DFT results

| formula | functional | result |
|---|---|---|
| Zr$_{3}$Si$_{5}$/Si (2/3 Ga in plane 1, doping 3 × 10²⁰ cm⁻³) | LDA | work of separation per unit area 2.95 J/m2; depth of the Fermi level in the slab's own bands 0.00 eV; log10 specific contact resistivity, n-type -9.24 Ω cm²; log10 of the p-type specific contact resistivity -8.87 Ω cm² |
| Ag/MgS(3 ML)/InP(110) | PBEsol | work of separation per unit area 1.15 J/m2 |